Simulation summary

## F impurity at the bcc Mo Σ5 (310)[001] symmetric tilt GB, interstitial solute, areal density 1.27 nm⁻²
LAK + Landauer transport results
remark: the same calculation in r2SCAN missed its lab check on pure metals' clean boundaries; may not be converged
solute-induced increase in specific grain boundary resistance: 0.137 fΩ m²
RA: 0.840 fΩ m²
mean electron reflectivity: 49.8 %
specific Landauer conductance (per unit area): 0.5934 ×10¹⁵ S/m²

## dissociation of Mo((CH₃)₃CN)* into Mo* and (CH₃)₃CN* on Si-terminated Mo₅Si₃(110)
optB88-vdW//rev-vdW-DF2 results
remark: this method puts whole depositions too far uphill
reaction energy for separately adsorbed reactants and products: 0.40 eV